HSE predicts that C_O in m-HfO2 (charge +3, spin 1/2, on the O site with 3 Hf at a mean 2.08 Å, about C1 symmetry, nucleus: O with 4 Hf at 2.07 to 2.30 Å, 4.16 Å from the atom with the most spin) has a ¹⁷O A-tensor eigenvalue of smallest magnitude of -4.01 MHz, a ¹⁷O A-tensor eigenvalue of intermediate magnitude of -4.10 MHz, a ¹⁷O HFC principal value Aii (greatest in magnitude) of -10.3 MHz and a core-polarisation term of the isotropic ¹⁷O HFCC of 1.53 MHz.
HSE predicts that Fe_Si in alpha-quartz SiO2 (charge -1, spin 5/2, about C2 symmetry, nucleus: O with 2 Si at 1.61 to 1.63 Å, 4.31 Å from the atom with the most spin, mean of 2 alike) has a ¹⁷O A-tensor eigenvalue of smallest magnitude of -0.07 MHz, a ¹⁷O A-tensor eigenvalue of intermediate magnitude of -0.11 MHz, a ¹⁷O HFC principal value Aii (greatest in magnitude) of -0.88 MHz and a core-polarisation term of the isotropic ¹⁷O HFCC of 0.13 MHz.